antiferrodistortive SrTiO3, F-for-O substitution adjacent to a Mg-for-Ti substitution, charge 0, spin 1/2, on the O site with 4 Sr and 2 Ti at a mean 2.49 Å, about C1 symmetry, nucleus: O with 1 Ti at 2.02 Å, 1 Mg at 2.04 Å and 3 Sr at 2.72 to 2.83 Å, with the most spin by PBEsol on HSE06 geometries (remark: this charge is never the stable one; some of the distortion may be the host's own) -> isotropic ¹⁷O hyperfine constant A_iso -15.1 MHz, anisotropic ¹⁷O hyperfine coupling constant b (A∥ = a + 2b) -62.0 MHz, ¹⁷O C_Q -6.89 MHz, ∫(ρ↑ − ρ↓) dV over the atom's Voronoi cell 0.427 electrons
rutile (TiO2), Co-for-Ti substitution, charge +2, spin 3/2, about Cs symmetry, nucleus: O with 3 Ti at 1.94 to 1.97 Å, 3.31 Å from the atom with the most spin, mean of 2 alike by r2SCAN on HSE06 geometries (remark: a lower, rearranged state exists; in a test radical the isotropic part was over 25% off the all-electron value) -> isotropic ¹⁷O hyperfine constant A_iso -1.41 MHz, anisotropic ¹⁷O hyperfine coupling constant b (A∥ = a + 2b) -1.40 MHz
rutile GeO2 (P4_2/mnm), Al-for-Ge substitution adjacent to a Ga-for-Ge substitution, charge 0, spin 1, about Cs symmetry, nucleus: O with 2 Ge at 1.85 to 1.89 Å and 1 Al at 1.89 Å, 2.68 Å from the atom with the most spin, mean of 2 alike by PBEsol on HSE06 geometries (remark: not a gapped ground state in this method) -> isotropic ¹⁷O hyperfine constant A_iso -1.28 MHz, anisotropic ¹⁷O hyperfine coupling constant b (A∥ = a + 2b) -3.86 MHz, ¹⁷O C_Q 5.53 MHz, ∫(ρ↑ − ρ↓) dV over the atom's Voronoi cell 0.055 electrons
Hf1 O4 Zr1 (Pc), Ga-for-Hf substitution adjacent to a vacant O site, polar orthorhombic phase, Hf and Zr in alternate (001) planes, charge 0, spin 1/2, on the O site with 2 Hf and 1 Zr at a mean 2.11 Å, about C1 symmetry, nucleus: O with 1 Ga at 2.06 Å, 2 Zr at 2.14 to 2.28 Å and 1 Hf at 2.21 Å, 2.06 Å from the atom with the most spin by PBEsol on HSE06 geometries (remark: this charge is never the stable one) -> isotropic ¹⁷O hyperfine constant A_iso -42.2 MHz, anisotropic ¹⁷O hyperfine coupling constant b (A∥ = a + 2b) -6.31 MHz, ¹⁷O C_Q -1.84 MHz, ∫(ρ↑ − ρ↓) dV over the atom's Voronoi cell 0.049 electrons
monoclinic ZrO2 (P2_1/c), Se-for-O substitution, charge +3, spin 1/2, on the O site with 3 Zr at a mean 2.09 Å, about C1 symmetry, nucleus: O with 4 Zr at 2.12 to 2.31 Å, 2.94 Å from the atom with the most spin by HSE06 hybrid DFT (remark: this charge is never the stable one) -> isotropic ¹⁷O hyperfine constant A_iso -6.59 MHz, anisotropic ¹⁷O hyperfine coupling constant b (A∥ = a + 2b) -3.90 MHz, ¹⁷O C_Q -0.69 MHz, EFG asymmetry parameter η 0.81, ∫(ρ↑ − ρ↓) dV over the atom's Voronoi cell 0.026 electrons, spin-up minus spin-down s occupation in the atom's PAW sphere 0.001 electrons
beta-Ga2O3 (C2/m), Ca-for-Ga substitution adjacent to a Ga interstitial, charge +1, spin 1/2, on the Ga site with 6 O at a mean 2.00 Å, about C1 symmetry, nucleus: O with 3 Ga at 1.84 to 1.94 Å, 2.91 Å from the atom with the most spin by r2SCAN on HSE06 geometries (remark: this charge is never the stable one; in a test radical the isotropic part was over 25% off the all-electron value) -> isotropic ¹⁷O hyperfine constant A_iso -90.4 MHz, anisotropic ¹⁷O hyperfine coupling constant b (A∥ = a + 2b) -13.4 MHz
hexagonal La2O3 (P-3m1), vanadium-for-La substitution, charge 0, spin 1, about C3v symmetry, nucleus: O with 5 La at 2.43 to 2.80 Å, 3.46 Å from the atom with the most spin, mean of 3 alike by DD-PBE0 on HSE06 geometries -> isotropic ¹⁷O hyperfine constant A_iso -0.50 MHz, anisotropic ¹⁷O hyperfine coupling constant b (A∥ = a + 2b) -0.32 MHz, ¹⁷O C_Q 1.21 MHz, ∫(ρ↑ − ρ↓) dV over the atom's Voronoi cell 0.002 electrons
α-Al2O3 (R-3c), F on O's site next to Ge on Al's site, charge +1, spin 1/2, about C1 symmetry, nucleus: O with 3 Al at 1.85 to 1.99 Å and 1 Ge at 1.89 Å, 1.89 Å from the atom with the most spin by HSE06 hybrid DFT (remark: this charge is never the stable one) -> isotropic ¹⁷O hyperfine constant A_iso -95.2 MHz, anisotropic ¹⁷O hyperfine coupling constant b (A∥ = a + 2b) -18.9 MHz, ¹⁷O C_Q 3.28 MHz, EFG asymmetry parameter η 0.88, ∫(ρ↑ − ρ↓) dV over the atom's Voronoi cell 0.110 electrons, spin-up minus spin-down s occupation in the atom's PAW sphere 0.011 electrons
rock-salt MgO, Fe-for-Mg substitution, charge +2, spin 2, about D4h symmetry, nucleus: O with 1 Fe at 1.90 Å and 5 Mg at 2.14 to 2.39 Å, 1.9 Å from the atom with the most spin, mean of 4 alike by r2SCAN on HSE06 geometries (remark: in a test radical the isotropic part was over 25% off the all-electron value) -> isotropic ¹⁷O hyperfine constant A_iso -6.06 MHz, anisotropic ¹⁷O hyperfine coupling constant b (A∥ = a + 2b) 2.27 MHz
cubic Y2O3 (Ia-3), Hf-for-Y substitution adjacent to H in an interstitial position, charge -1, spin 1/2, on the Y site with 6 O at a mean 2.28 Å, about C1 symmetry, nucleus: O with 4 Y at 2.22 to 2.29 Å, 4.46 Å from the atom with the most spin by r2SCAN on HSE06 geometries (remark: in a test radical the isotropic part was over 25% off the all-electron value) -> isotropic ¹⁷O hyperfine constant A_iso -16.5 MHz, anisotropic ¹⁷O hyperfine coupling constant b (A∥ = a + 2b) -3.83 MHz
monoclinic HfO2 (P21/c), Al on Hf's site next to interstitial Cu, charge +3, spin 1/2, about C1 symmetry, nucleus: O with 3 Hf at 2.14 to 2.20 Å, with the most spin by PBEsol on HSE06 geometries -> isotropic ¹⁷O hyperfine constant A_iso -24.5 MHz, anisotropic ¹⁷O hyperfine coupling constant b (A∥ = a + 2b) -82.8 MHz, ¹⁷O C_Q -7.60 MHz, ∫(ρ↑ − ρ↓) dV over the atom's Voronoi cell 0.531 electrons
bixbyite In2O3 (Ia-3), Os-for-In substitution, charge +2, spin 3/2, on the In site with 6 O at a mean 2.18 Å, about S6 symmetry, nucleus: O with 4 In at 2.11 to 2.25 Å, 4.01 Å from the atom with the most spin, mean of 6 alike by r2SCAN on HSE06 geometries (remark: in a test radical the isotropic part was over 25% off the all-electron value) -> isotropic ¹⁷O hyperfine constant A_iso -0.74 MHz, anisotropic ¹⁷O hyperfine coupling constant b (A∥ = a + 2b) -0.27 MHz